According to HISS, W2Mo2TiHfO18 (space group #107) has a theoretical band gap E_g of 0.00 eV. According to EAM (force field), AgPt2Mg6 (space group #164) (remark: without LO-TO splitting) has a highest-frequency Γ mode without LO–TO splitting of 337 1/cm. According to r²SCAN, a (100)-oriented surface of Y4SiSe3 (space group #139) (d_slab = 8.6 Å) has a WF of 2.82 eV. At the HSE06 level, a (11-20)-oriented surface of ZnAgHf (space group #187) (d_slab = 9.0 Å) shows a theoretical band gap E_g of 0.00 eV. According to HSE06, a neutral niobium vacancy defect in NbBa3NaO6 (space group #167) (pure-element reservoirs, 44-atom supercell) (remark: doubtful: it includes the strain energy of another functional's geometry) has a defect formation enthalpy ΔH_f of 16.36 eV. According to PBEsol, a thin film exposing the (001) face of Pb8Te (approximately 10 Å thick) has a density of states N(E) averaged over approximately E_F ± 0.2 eV of 0.520 states/eV per atom. At the PBEsol level, Sn2Cu3Ni6Sb (space group #164) shows a B_0 of 173 GPa. According to PBEsol, CrInO2 (space group #166) has a formation energy from the elements of -1.54 eV per atom. According to r²SCAN, a (111)-oriented surface of Se (space group #221) (d_slab = 9.7 Å) has an electron affinity of 6.12 eV. In the lab, Se (amorphous) shows an electron affinity of 3.5 eV (photoemission threshold minus gap). According to rVV10, a neutral selenium vacancy defect (site 1 of 5) in W2Ta2S3Se5 (space group #156) (48 atoms/cell) has a density of states N(E) averaged over approximately E_F ± 0.4 eV of 0.399 states/eV per atom. According to r²SCAN+SOC, Sn2Ga3PtCa3 (space group #189) (remark: doubtful: it includes the strain energy of another functional's geometry) has a formation energy from the elements of -0.69 eV per atom. At the HSE06 level, a (001)-oriented surface of W6NbTa5 (space group #71) (d_slab = 6.8 Å) shows a theoretical band gap E_g of 0.00 eV.